{"formula": "InGa2Se3", "sg": "Cm", "case": "gap: HSE06, wavelength: 589, thickness: 500", "xc": "an independent-particle absorption spectrum with spin-orbit coupling (r²SCAN, with HSE06's shift)", "computed energy of the absorption threshold above the fundamental gap, including spin–orbit interaction [eV]": 0.00, "index of refraction at λ = 589 nm with spin–orbit interaction": 3.08, "birefringence Δn at 589 nm including spin-orbit coupling": 0.308}
{"formula": "monoclinic Ag2Mo2O7", "sg": "P21/c", "case": "gap: HSE06, wavelength: 589, thickness: 500", "xc": "an independent-particle absorption spectrum with spin-orbit coupling (r²SCAN, with HSE06's shift)", "computed energy of the absorption threshold above the fundamental gap, including spin–orbit interaction [eV]": 0.04, "index of refraction at λ = 589 nm with spin–orbit interaction": 2.49, "birefringence Δn at 589 nm including spin-orbit coupling": 0.046}